Simulation summary

r²SCAN predicts that Zn2ScSr (P4/mmm) has a NN Zn–Zn separation of 2.78 Å, a minimum Sc–Zn interatomic distance of 2.88 Å and a minimum Sr–Zn interatomic distance of 3.37 Å.

r²SCAN + spin-orbit coupling predicts that Li2GeAt4 (C2/m) has a valence-band spin splitting of 0.00 meV, a coefficient α of the SOC-induced valence-band spin splitting of 0.00 eV Å, a spin splitting of the conduction band of 0.00 meV and a linear spin-splitting coefficient of the conduction band of 0.00 eV Å.

r²SCAN gives Zn2NiSr (R-3m) an optical dielectric constant (real part, 633 nm) of -4.0 and an imaginary permittivity ε″ at 633 nm of 11.

r²SCAN+U gives TaMnMg2O6 (P1) a paramagnetic Curie temperature θp of 9.1 K.